Calculated properties

Calculations on an aluminum–vacancy defect pair (AlMg–VMg) in B1 MgO (charge +1, spin 1, about C2v symmetry, nucleus: Mg with 6 O at 2.01 to 2.23 Å, 2.23 Å from the atom with the most spin, mean of 2 alike) with r²SCAN on HSE06 geometries yield a magnesium-25 quadrupole coupling constant eQV_zz/h of 4.59 MHz and a site spin magnetisation (Voronoi-cell integration) of 0.005 electrons. With HSE06-D3(BJ) on r²SCAN+rVV10 geometries, we obtain for a vertical heterostructure of one WSe₂ monolayer on one polar α-In₂Se₃-type Ga₂Se₃ monolayer (2×2 on √3×√3 cells, rotated by 30°, the polar layer strained to fit, the polar layer's dipole towards WSe2, which lies on its fourfold side) (remark: not checked against measurements) a voltage of the top-side vacuum with respect to the bottom-side vacuum of 1.280 V. With HSE06 on r²SCAN geometries, we obtain for an H atom (neighbours Zn at 1.69 Å (which has 3 O), Zn at 1.74 Å (3 O), Zn at 1.75 Å (3 O); nearest O at 2.36 and 2.52 Å) at an O vacancy with one H 3.3 Å away (charge 0; as H on metal; the missing O was bonded to 4 Zn; the metals nearest to the vacant site are In at 1.8 Å, Zn at 2.0 Å, Zn at 2.1 Å, In at 2.5 Å and Zn at 3.4 Å) in a-InZnO (In:Zn = 1:5) (remark: a learned potential made the glass; it may ionize in a larger cell; this form is never the stable one in HSE06) a Ns↑ − Ns↓ in the atom's PAW sphere of 0.001 electrons. With optB86b-vdW, we obtain for a bilayer of MoSiGeN4 (N-Ge-N-Mo-N-Si-N from the bottom) on MoSiGeN4 (N-Si-N-Mo-N-Ge-N from the bottom) in AbBcBbA AcCbCcA stacking (sites lettered from the bottom, anions in capitals) (remark: not checked against measurements) an energy relative to AbBcBbA BaAcAaB stacking of 74.10 meV per unit cell and a vdW gap d_vdW (atomic plane to atomic plane) of 3.372 Å. With r²SCAN on r²SCAN+rVV10 geometries, we obtain for a surface Si atom (bonded to 4 Ni and Si, and to Hf and I of the adsorbate; 0.1 Å below the adsorbate-free surface's top heavy atom) beside intact adsorbed HfI4 on bare NiSi(010), in the setting Pnma, whose b is the shortest axis (coverage 0.89 per nm²) (remark: the thin slab distorts; the surface is metastable, as it has a lower form; partly dissociated, with a bond stretched by over 18%; at best metastable, as a reacted form is lower) a Si Bader charge (ground state) of 0.23 e and a Bader charge on Si in the core-hole state, including the charge of the hole of -0.50 e. With RPBE on rescaled r²SCAN geometries, we obtain for the substitutional Mo-Ti pair (both on Cu sites) in Cu [No. 225] (108-site supercell) (remark: the same calculation in r2SCAN missed its lab check on indium's pairs in Cu and Ag; the interaction reaches far, so further shells and periodic images may matter) an E_bind for the most energetically favourable geometry found (positive if bound) of 0.517 eV. With r²SCAN on HSE06 geometries, we obtain for a nitrogen–nitrogen defect pair (NO–NO) in hexagonal La₂O₃ (charge +3, spin 1/2, on the O site with 4 La at a mean 2.39 Å and the O site with 4 La at a mean 2.39 Å, about Ci symmetry, nucleus: La with 6 O at 2.34 to 2.64 Å and 1 N at 2.99 Å, 2.99 Å from the atom with the most spin, mean of 2 alike) a site spin magnetisation (Voronoi-cell integration) of 0.000 electrons. With CCSD(T)//ωB97X-D3(BJ), we obtain for the gas-phase proton-transfer reaction SiCl(CH₃)(OCH₃)₂ + CH₃OH → SiCl(OCH₃)₃ + CH₄ a H(products) − H(reactants) at 298 K of -112.8 kJ mol⁻¹. With HISS, we obtain for a cobalt atom occupying a boron lattice site (CoB) in BN [No. 216] (net spin 1 μB at charge +1 and 2 μB at charge 0) (remark: from an extrapolated curve; such barriers missed their lab check, and real ones can be far lower) a ΔEb for hole capture, q = 0 (classical, from potential energy curves along the configuration coordinate) of 0.21 eV. Calculations on the band of the scissor of NH2 bonded to Hf (mixed with the scissor of NH2 bonded to Hf and Si; 2 modes per cell) at the reacting site after the step N-H* + N-Hf(NH2)3* → (N)2Hf(NH2)2* + NH3 (earlier: HfCl4 binds at N-H and loses Cl as HCl, then NH3 replaces the grafted group's Cl with NH2, releasing HCl (three times)) on NH₂/NH-terminated β-Si₃N₄(0001) (6.0 NH₂ nm⁻², 6.0 NH nm⁻²) (1.5 nm² cell) with r²SCAN+rVV10 (remark: such values missed their lab check in r2SCAN+rVV10; the product may have lower forms) yield a harmonic vibrational frequency of the band's lowest mode of 1535 cm⁻¹ and a position of the band's highest-lying mode in the harmonic approximation of 1541 cm⁻¹. With r²SCAN+rVV10, we obtain for the band of the Zn-O stretch of OH bonded to Zn (mixed with the Zn-O stretch of O bonded to Si and Zn; one mode per cell) at the reacting site before the step Zn-O-H* + HfCl4 → Zn-O-HfCl3* + HCl (earlier: ZnMe2 binds at O-H and loses Me as CH4, then H2O replaces the grafted group's Me with OH, releasing CH4) on α-cristobalite SiO2(101) with 4.9 single silanols per nm² (1.6 nm² cell) (remark: less sure, as it couples to atoms that were held) an assigned motion's contribution to the vibrational band of 55 %. With r²SCAN on r²SCAN+rVV10 geometries, we obtain for a Si atom (in Cl2HSi; bonded to H and 2 Cl, and to O of the surface) of reacted SiHCl3 (split into Cl2HSi (on O) and Cl (on Zn)) on hydroxylated wurtzite ZnO(0001), with 5.6 bridging OH per nm² (coverage 0.92 per nm²) (remark: the slab has an unscreened polarization field; other products may be lower) a Si Bader charge (ground state) of 2.91 e, a Bader charge on Si in the core-hole state, including the charge of the hole of 2.47 e and an adsorbate's uptake of Bader electrons in response to core ionisation (overstates the charge transfer) of 0.33. Calculations on an O atom (bonded to 2 Ga and 1 Zn at 1.85 to 1.96 Å) in amorphous oxide with a metal composition of In:Ga:Zn = 1:3:6 (defect-free, quenched sample 5) with LAK on r²SCAN geometries (remark: such values missed their lab check; a learned potential made the glass) yield a ¹⁷O quadrupole coupling constant (C_Q) of 4.30 MHz. With HSE06 on r²SCAN geometries, we obtain for an In atom (bonded to 6 O; 3.74 Å from the defect) at an O vacancy (charge 0; the missing O was bonded to 3 In and 1 Ga; nearest metals In at 1.6 Å, In at 2.0 Å, Ga at 2.4 Å, In at 2.4 Å and In at 3.7 Å) in a-InGaO (In:Ga = 1:1) (remark: such values missed their lab check, which had only other elements; a learned potential made the glass) a nuclear quadrupole interaction constant C_Q(¹¹⁵In) of 341 MHz. With r2SCAN meta-GGA, we obtain for a Zn atom (bonded to 4 O; 3.27 Å from the defect) at an O vacancy (charge 0; the missing O was bonded to 1 In and 2 Ga; nearest metals Ga at 1.5 Å, Ga at 1.6 Å, In at 2.3 Å, Zn at 2.9 Å and Zn at 2.9 Å) in amorphous oxide with a metal composition of In:Ga:Zn = 1:2:1 (remark: such values missed their lab check; a learned potential made the glass) a QCC C_Q for Zn-67 of 24.3 MHz and an electric field gradient asymmetry parameter of 0.62. With r²SCAN-D4//ωB97X-D3(BJ), we obtain for the gas-phase dissociation FeCpEt(CO)2 → FeCp(CO)2 + C2H5 (remark: not checked against measurements) a 0 K bond dissociation energy of 1.61 eV.